With r2SCAN+rVV10, we obtain for NaNpPo$_{2}$ (R$\bar{3}$m) a ΔH$_{f}$ of -1.06 eV per atom. Calculations on NiV(PO$_{4}$)$_{2}$ (P2$_{1}$/m) with r2SCAN+U yield an effective mass of electrons of 29.00 mₑ. With r²SCAN, we obtain for Ce2AuSi3 (P-6m2) a D(E$_{F}$) of 1.01 per eV per atom. With r²SCAN, we obtain for Ba$_{2}$MgGa$_{4}$Ge$_{3}$ (P$\bar{4}$m2) a volume of 23.5 Å³/atom. With r²SCAN, we obtain for Mn$_{3}$Fe (Cmcm) a real relative permittivity (n² − k²) at 633 nm of 2.6 and an imaginary dielectric function ε$_{2}$(633 nm) of 27. With r²SCAN, we obtain for NaLiOsCl6 (P-31c) an electron effective mass for density of states calculations of 11 mₑ, a 300 K effective density of conduction-band states N$_{C}$ of 8.8e+20 per cm³, a CB1–CB2 separation within the CBM spin channel of 0.00 eV, an effective mass of a hole (m*$_{h}$) of 12 mₑ, a hole density-of-states effective mass of 6.5 mₑ and an effective density of states in the valence band at 300 K of 4.2e+20 per cm³. With r2SCAN+rVV10, we obtain for InIBr (C2) a mean In Bader volume of 25.4 Å³, a mean I Bader volume of 49.9 Å³ and a mean Br Bader volume of 39.7 Å³. Calculations on U$_{3}$ScSb$_{5}$ (P6$_{3}$/mcm) with r2SCAN+rVV10 yield a net magnetization of 0.38 T and a spin polarisation P(E$_{F}$) of 54 %.